Computed values

1. SrHgS2 (R-3m): HSEsol average volume per atom 33.1 Å^3/atom
2. Fe2Si (P-3m1, No. 164), double counting: fixed, kelvin: 600: r2SCAN+DMFT at 600 K with a fixed double counting, paramagnetic DMFT gap in the paramagnetic phase 0.0 eV, largest instantaneous local magnetic moment along one axis from DMFT 2.49 μ_B
3. L10 MnPd (P4/mmm): r2SCAN theoretical density 9.09 g/cm³, ΔE vs. competing phases -79 meV per atom, E_coh 4.21 eV/atom, D(EF) 0.12 per eV per atom
4. Pd3Te8(02-21) slab (R-3, No. 148): r2SCAN+rVV10 work function Φ 4.83 eV